First-principles data

* Ca2SiCO6 in R32, Lu substituting for Ca, 1 in 8: PBE substitution energy 1.12 eV
* Nb3Ir in Pm-3n, W substituting for Nb, 1 in 24: PBEsol substitution energy 0.51 eV
* LaBC in I4mm, substitutional barium impurity at the lanthanum site, substituted fraction x = 1/8: PBEsol substitution energy 1.98 eV
* Sn2GeSeTe2 in P3m1, substitutional bismuth impurity at the tellurium site (6-fold site), substituted fraction x = 1/8: SCAN (remark: doubtful: it includes the strain energy of another functional's geometry) substitution energy 0.79 eV
* Cu2Al3 in P-3m1, substitutional mercury impurity at the aluminum site (11-fold site), +1.6% (0001) epitaxial strain, dopant fraction 1/27: r2SCAN (remark: doubtful) substitution energy 0.42 eV
* ordered Cd0.25Zn0.75O in P3m1, substitutional phosphorus impurity at the oxygen site (site 2 of 4), substituted fraction x = 1/16: PBE+D3 (remark: doubtful: it includes the strain energy of another functional's geometry) substitution energy 4.10 eV
* Si2CGe in P3m1, substitutional arsenic impurity at the germanium site, substituted fraction x = 1/9: PBE substitution energy 0.07 eV
* Ca3VCAs2 in P-6m2, substitutional tantalum impurity at the vanadium site, substituted fraction x = 1/4: PBE (remark: doubtful: it includes the strain energy of another functional's geometry) substitution energy -0.34 eV
* ordered Si0.5Ge0.25Sn0.25 in P3m1, substitutional bismuth impurity at the tin site (site 2 of 2), substituted fraction x = 1/8: PBE substitution energy 0.85 eV
* W2SSeTe2 in P3m1, substitutional arsenic impurity at the tellurium site (site 2 of 2), substituted fraction x = 1/8: r²SCAN+rVV10 substitution energy 0.46 eV
* CoNiSi in F-43m, substitutional germanium impurity at the silicon site, substituted fraction x = 1/8: PBEsol substitution energy 0.45 eV
* Sn3Ge2Si in P3m1, Al substituting for Sn (next to 3 Ge and 1 Sn), 1 in 12: PET-MAD-S 1.6 (machine-learned potential) substitution energy -0.11 eV
* Sc6CdIn in P-6m2, substitutional zirconium impurity at the scandium site (site 2 of 2), substituted fraction x = 1/18: r2SCAN substitution energy 0.23 eV
* Sr2CrO4Cl in Pbcm, substitutional selenium impurity at the chlorine site, substituted fraction x = 1/4: r2SCAN (remark: doubtful: it includes the strain energy of another functional's geometry) substitution energy 2.83 eV
* In4Ga3AlN8 in P3m1, substitutional zinc impurity at the indium site (site 2 of 4), substituted fraction x = 1/12: MACE-MPA-0 (machine-learned potential) substitution energy 0.17 eV
* HfSnSSe3 in P3m1, As substituting for Se (site 1 of 3), 1 in 12: PBE (remark: doubtful: it includes the strain energy of another functional's geometry) substitution energy 2.06 eV